Calculated properties

AlNi₂O₄ in Imma, No. 74 was studied in r²SCAN+U, where its principal component of the electric field gradient at the aluminum site equals 0.82 ×10²¹ V/m², its asymmetry parameter of the electric field gradient at Al equals 0.57, its size of the Al NMR quadrupolar coupling CQ equals 2.91 MHz and its maximum aluminum nuclear quadrupole resonance (NQR) frequency equals 0.826 MHz.

Within r²SCAN+rVV10, Cl₆In₂K₃Tl in C2/m, No. 12 is found to have a valence-band hole effective mass at an angle of 18° to c of 10 mₑ, a hole effective mass along the b axis of 12 mₑ and an effective hole mass along a direction tilted 18° from the normal to the b–c plane of 17 mₑ.

Fe₉Hf₂Y in R3̄m, No. 166 was studied in DFT (r2SCAN), where its ρλ product along the least favorable axis equals 25.4 ×10⁻¹⁶ Ω m² and its degree of transport spin polarisation equals 19 %.

F₂K₅O₄Tc in Amm2, No. 38 was studied in DFT (r2SCAN), where its hole effective mass along the b axis equals 17 mₑ, its a-axis hole effective mass equals 30 mₑ and its effective mass of holes in the c direction equals 39 mₑ.

Within DFT (r2SCAN), Ir2ZnGe in P4/mmm is found to have a principal component of the electric field gradient at the zinc site of 1.44 ×10²¹ V/m², an asymmetry parameter of the electric field gradient at Zn of 0.00, a size of the Zn NMR quadrupolar coupling CQ of 4.25 MHz, a maximum zinc nuclear quadrupole resonance (NQR) frequency of 1.27 MHz, a principal component of the electric field gradient at the germanium site of -1.40 ×10²¹ V/m² and an asymmetry parameter of the electric field gradient at Ge of 0.00.

Within r²SCAN+rVV10, the 121Sb Mössbauer parameters of La₁₀NiSb₅ in Pmc2₁, No. 26 is found to have an average Mössbauer isomer shift (IS) referenced to InSb of 1.36 mm/s.

Within DFT (r2SCAN), Pd3Pt2In2 in C2/m is found to have a calculated band gap with SOC of 0.00 eV.

Within DFT (r2SCAN), Fe₂KS₂ in I4/mmm, No. 139 is found to have a hole effective mass in the ab plane of 1.0 mₑ and an effective mass of holes in the c direction of 16 mₑ.

Within DFT (r2SCAN), CuMg₄Zn₂ in R3̄m, No. 166 is found to have an imaginary dielectric function ε2 (interband only) at 3 eV of 7.2 and an imaginary dielectric function ε2 (interband only) at 5 eV of 2.0.

ScTiCo in P-62m was studied in DFT (r2SCAN), where its avg. Bader charge (Sc) equals 1.43 e, its avg. Bader charge (Ti) equals 0.89 e and its avg. Bader charge (Co) equals -2.32 e.

Within r²SCAN+rVV10, Hg₂S₂Zr in P3̄m1, No. 164 is found to have a hole effective mass in the ab plane of 0.47 mₑ and an effective mass of holes in the c direction of 0.85 mₑ.

C₉H₁₀BrNO₄S in P1̄, No. 2 was studied in r²SCAN+rVV10, where its single-crystal elastic constant C45 equals -2.2 GPa, its single-crystal elastic constant C46 equals 4.0 GPa and its single-crystal elastic constant C56 equals -1.2 GPa.

Within DFT (r2SCAN), CuIr₃Rh₄ in C2/m, No. 12 is found to have an imaginary dielectric function ε2 (interband only) at 0.5 eV of 202, an imaginary dielectric function ε2 (interband only) at 0.75 eV of 185, an imaginary dielectric function ε2 (interband only) at 1 eV of 158, an imaginary dielectric function ε2 (interband only) at 1.25 eV of 100, an imaginary dielectric function ε2 (interband only) at 1.5 eV of 65 and an imaginary dielectric function ε2 (interband only) at 2 eV of 37.

Within DFT (r2SCAN), Y5ScAl4 in P4/mmm is found to have a saturation magnetisation μ_0M_s of 0.10 T and a spin polarization at the Fermi level of 32 %.

AuPd₆SbSr₂ in C2/m, No. 12 was studied in DFT (r2SCAN), where its size of the Sb NMR quadrupolar coupling CQ equals 202 MHz and its maximum antimony nuclear quadrupole resonance (NQR) frequency equals 59.6 MHz.

C₆H₁₆N₂S₄W in P1̄, No. 2 was studied in r²SCAN + spin-orbit coupling, where its spin-orbit-induced spin splitting in the valence band equals 0.00 meV, its linear-in-k valence-band spin-splitting parameter equals 0.00 eV Å, its magnitude of the conduction-band spin splitting equals 0.00 meV and its spin-splitting parameter α of the conduction band equals 0.00 eV Å.

Within DFT (r2SCAN), Pd₄Sr₃Zn₂ in C2/m, No. 12 is found to have an imaginary dielectric function ε2 (interband only) at 3 eV of 6.7 and an imaginary dielectric function ε2 (interband only) at 5 eV of 3.6.

CaAg2RhF8 in P2/m was studied in DFT (r2SCAN), where its incompressibility equals 38 GPa.

Within r²SCAN+rVV10, Fe₂S₃Ta in P2₁/m, No. 11 is found to have a partial DOS of Fe 3d states at EF per eV and Fe atom of 0.37, a partial DOS of Ta 5d states at EF per eV and Ta atom of 0.26 and a partial DOS of S 3p states at EF per eV and S atom of 0.081.

K5EuMo4O16 in P2/m was studied in r²SCAN shifted to the HSE06 gap, where its direct absorption edge (α = 1 μm⁻¹) equals 3.39 eV, its calculated excess of the optical onset over the energy gap equals 0.23 eV, its direct absorption edge (α = 10 μm⁻¹) equals 6.98 eV, its coefficient of direct absorption for 589 nm light equals 0.00 per μm and its ideal solar conversion efficiency of a 0.5 micron thick PV cell without phonon-assisted absorption equals 2.0 %.

Within DFT (r2SCAN), CuPdSc in I4mm, No. 107 is found to have a ρλ product along the least favorable axis of 11.9 ×10⁻¹⁶ Ω m².

SrCa7Mn5Ti3O22 in P1 was studied in r²SCAN+U, where its principal component of the electric field gradient at the strontium site equals 10.5 ×10²¹ V/m², its asymmetry parameter of the electric field gradient at Sr equals 0.92, its size of the Sr NMR quadrupolar coupling CQ equals 77.4 MHz and its maximum strontium nuclear quadrupole resonance (NQR) frequency equals 12.0 MHz.

Within DFT (r2SCAN), GeSi₂Sr₂ in C2/m, No. 12 is found to have a free-carrier plasma energy without interband screening of 3.01 eV, a minimum principal-axis bare plasma energy ħω_p,min of 1.65 eV, a lowest plasmon energy ħω_pl of 12.67 eV, a solar-weighted absorptance of an optically thick sample of 54 %, a visible light transmission (VLT) through a 10 nm film of 35 % and a hyperbolic bandwidth of 0.00 eV.

Within r²SCAN+rVV10, C₁₆H₈N₂ in P1̄, No. 2 is found to have a splitting of the top two valence bands of 1.12 eV.